Q: What does DFT (LDA) give for TaTi3C4 (P-43m)?
A: The average volume per atom is 12.8 Å3/atom.